Calculated properties

crystal	space group	theory	result
SrYGaS4	P21/m	r2SCAN	conduction-band effective mass at 10° from [10−1] 0.47 m0; conduction-band effective mass along b 0.59 m0; conduction-band effective mass at 3° from [101] 0.68 m0
hexagonal In<sub>2</sub>(HPO<sub>3</sub>)<sub>3</sub>	P6<sub>3</sub>/m	r2SCAN	in-plane electron effective mass m*<sub>ab</sub> 0.96 m0; electron mass parallel to the c-axis 1.2 m0
monoclinic ZnP<sub>4</sub>O<sub>11</sub>	P2<sub>1</sub>/c	r2SCAN	conduction-band effective mass along b 0.49 m0; electron effective mass at 6° from the normal to the ab plane 0.50 m0; electron effective mass at 6° from the a axis 0.59 m0
monoclinic AlAsS<sub>3</sub>	C2/m	r2SCAN+rVV10	conduction-band effective mass along b 0.15 m0; effective electron mass at 3° to the a* axis 0.89 m0; effective mass m<sub>n</sub>* for electrons 3° away from the c axis 4.6 m0
monoclinic TlWBr<sub>3</sub>Cl<sub>3</sub>	Cm	r2SCAN+U+rVV10	electron effective mass at 12° from the normal to the ab plane 1.2 m0; conduction-band effective mass along b 1.6 m0; electron effective mass at 12° from the a axis 1.8 m0
monoclinic LiSrGaP<sub>2</sub>	C2/m	r2SCAN	conduction-band effective mass along b 0.13 m0; effective mass m<sub>n</sub>* for electrons 6° away from the c axis 2.1 m0; effective electron mass at 6° to the a* axis 3.3 m0
orthorhombic Nb<sub>2</sub>Pd<sub>3</sub>Se<sub>8</sub>	Pbam	r2SCAN	electron effective mass along a 0.46 m0; electron mass parallel to the c-axis 0.64 m0; conduction-band effective mass along b 1.1 m0
monoclinic Li<sub>3</sub>NdTb<sub>2</sub>Se<sub>6</sub>	C2/m	r2SCAN	conduction-band effective mass along b 0.42 m0; electron effective mass along a 0.42 m0; effective electron mass along c* 0.52 m0
tetragonal Ag<sub>3</sub>CrO<sub>4</sub>Cl	P4/nmm	r2SCAN	in-plane electron effective mass m*<sub>ab</sub> 2.3 m0; electron mass parallel to the c-axis 2.2 m0
monoclinic Mn<sub>2</sub>Hf<sub>3</sub>S<sub>8</sub>	C2/m	r2SCAN	conduction-band effective mass along b 0.35 m0; effective mass m<sub>n</sub>* for electrons 24° away from the c axis 0.90 m0; electron effective mass along [101] 6.5 m0
TlVO2(SO4)·3H2O	P21	r2SCAN	electron effective mass at 2° from the a axis 2.1 m0; electron effective mass at 2° from the normal to the ab plane 23 m0; conduction-band effective mass along b 26 m0
Sr2GaCmO5	Fmmm	r2SCAN	electron mass parallel to the c-axis 0.42 m0; conduction-band effective mass along b 0.51 m0; electron effective mass along a 0.54 m0
rhombohedral Cs<sub>2</sub>MgMnF<sub>6</sub>	R3m	r2SCAN+U	in-plane electron effective mass m*<sub>ab</sub> 0.51 m0; electron mass parallel to the c-axis 0.56 m0
LiCo2TeO6	P1	r2SCAN+U	effective mass m<sub>n</sub>* for electrons 9° away from the c axis 4.3 m0; conduction-band effective mass at 23° from [110] 5.1 m0; conduction-band effective mass at 9° from [1−10] 8.6 m0
monoclinic NaBe<sub>2</sub>GaF<sub>8</sub>	C2/m	r2SCAN	conduction-band effective mass along b 0.67 m0; effective electron mass at 4° to the a* axis 0.73 m0; effective mass m<sub>n</sub>* for electrons 4° away from the c axis 0.87 m0
monoclinic C<sub>4</sub>H<sub>10</sub>Bi	P2<sub>1</sub>/c	r2SCAN+rVV10	effective mass m<sub>n</sub>* for electrons 2° away from the c axis 0.72 m0; conduction-band effective mass along b 1.3 m0; effective electron mass at 2° to the a* axis 12 m0